First-principles data

FrRbHgF4 (I4mm) was studied in r2SCAN, where its hole eff. mass (ab plane) equals 0.89 m_e. KAlS2 (C2/c) was studied in r²SCAN+rVV10, where its hole mass 9° off [10−1] equals 1.0 m_e, its hole mass 9° off [101] equals 2.1 m_e and its b-axis hole mass m_h,b equals 9.7 m_e.